Calculated properties

compound  space group  system  theory  result
Ag3Cd  Pnnm  -  DFT (PBEsol)  near-Fermi-level density of states (DOS, window half-width ≈ 0.2 eV) 0.270 states/eV per atom
Ti5Nb  Pmm2  -3% equibiaxial strain in (001), other strain components zero  DFT (PBEsol)  near-Fermi-level density of states (DOS, window half-width ≈ 0.2 eV) 1.143 states/eV per atom; average of the two in-plane principal stresses (tension taken as positive) -10.39 GPa
CSi2  P-3m1  -  DFT (r2SCAN)  near-Fermi-level density of states (DOS, window half-width ≈ 0.2 eV) 0.136 states/eV per atom
Y2GaSn2Bi  Amm2  -  DFT (r2SCAN)  near-Fermi-level density of states (DOS, window half-width ≈ 0.2 eV) 0.342 states/eV per atom
ZrTi3Si3Ge  Pm  -  DFT-LDA  near-Fermi-level density of states (DOS, window half-width ≈ 0.2 eV) 0.387 states/eV per atom
ordered NbS0.5Se1.5  P3m1  -  GFN1-xTB (tight binding)  near-Fermi-level density of states (DOS, window half-width ≈ 0.2 eV) 1.509 states/eV per atom
orthorhombic Cu3Ge  -  sheared by +1.2% between the [001] and [100] axes  DFT (PBE)  near-Fermi-level density of states (DOS, window half-width ≈ 0.2 eV) 0.281 states/eV per atom; strain energy Es 0.249 meV atom⁻¹; shearing stress (τ) 0.547 GPa
AgAlTe2  Amm2  -  rev-vdW-DF2  near-Fermi-level density of states (DOS, window half-width ≈ 0.2 eV) 0.241 states/eV per atom; mean carrier speed at the Fermi energy 9.087 10⁵ m/s
Nb3Al5  Pmmm  -  DFT-LDA  near-Fermi-level density of states (DOS, window half-width ≈ 0.2 eV) 0.550 states/eV per atom
W7Co  Cmmm  -  DFT (PBE)  near-Fermi-level density of states (DOS, window half-width ≈ 0.2 eV) 0.684 states/eV per atom; electron spin polarization in an energy window around EF -14.45 %; maximum local spin moment 1.400 Bohr magnetons
RhCo  R-3m  -  DFT (PBE)  near-Fermi-level density of states (DOS, window half-width ≈ 0.2 eV) 1.413 states/eV per atom; mean carrier speed at the Fermi energy 3.516 10⁵ m/s; electron spin polarization in an energy window around EF -38.47 %; maximum local spin moment 1.998 Bohr magnetons; energy relative to the P-3m1 phase -1.73 meV atom⁻¹
hcp La  P63/mmc  +0.8% biaxial strain in the (0001) plane  BLYP  near-Fermi-level density of states (DOS, window half-width ≈ 0.2 eV) 2.165 states/eV per atom; strain energy Es 0.798 meV atom⁻¹; average of the two in-plane principal stresses (tension taken as positive) 0.278 GPa
Zr4C3N  Pm-3m  on the lattice of Ti4C3N  DFT-LDA  near-Fermi-level density of states (DOS, window half-width ≈ 0.2 eV) 0.167 states/eV per atom
YAl2  Fd-3m  lattice fixed to that of LuAl2  WC  near-Fermi-level density of states (DOS, window half-width ≈ 0.2 eV) 0.648 states/eV per atom
LaY  P3m1  +0.75% shear strain between [1-100] and [11-20]  DFT (PBE)  near-Fermi-level density of states (DOS, window half-width ≈ 0.2 eV) 1.569 states/eV per atom; strain energy Es 0.106 meV atom⁻¹; shearing stress (τ) 0.137 GPa
ScTi3N4  Pm-3m  +2% equibiaxial strain in (001), other strain components zero  DFT (PBE)  near-Fermi-level density of states (DOS, window half-width ≈ 0.2 eV) 0.410 states/eV per atom; strain energy Es 15.05 meV atom⁻¹; average of the two in-plane principal stresses (tension taken as positive) 11.50 GPa
In3PSb2  I4/mmm  -  r2SCAN+D3(BJ)  near-Fermi-level density of states (DOS, window half-width ≈ 0.2 eV) 0.551 states/eV per atom
CuCl2  -  free-standing 2D crystal, under an in-plane biaxial strain of +0.5%  DFT (PBEsol)  near-Fermi-level density of states (DOS, window half-width ≈ 0.2 eV) 0.989 states/eV per atom; maximum local spin moment 0.000 Bohr magnetons
Ni2Al5  I4/mmm  -  DFT-LDA  near-Fermi-level density of states (DOS, window half-width ≈ 0.2 eV) 0.319 states/eV per atom
CoPt3Ni2Si3  I-4m2  -  AM05  near-Fermi-level density of states (DOS, window half-width ≈ 0.2 eV) 0.757 states/eV per atom; electron spin polarization in an energy window around EF -5.13 %; maximum local spin moment 0.221 Bohr magnetons
TaNbSe5  Amm2  -  DFT (PBE)  near-Fermi-level density of states (DOS, window half-width ≈ 0.2 eV) 0.624 states/eV per atom
Si2CGe  Pmn2_1  sheared by +1.2% between the [001] and [010] axes  DFT (PBEsol)  near-Fermi-level density of states (DOS, window half-width ≈ 0.2 eV) 0.133 states/eV per atom; strain energy Es 0.734 meV atom⁻¹; shearing stress (τ) 1.319 GPa
GeAl  Cmmm  -  rev-vdW-DF2  near-Fermi-level density of states (DOS, window half-width ≈ 0.2 eV) 0.435 states/eV per atom; mean carrier speed at the Fermi energy 13.87 10⁵ m/s
Ti2Ta2NbRu5  P4/mmm  -  DFT (PBEsol)  near-Fermi-level density of states (DOS, window half-width ≈ 0.2 eV) 0.624 states/eV per atom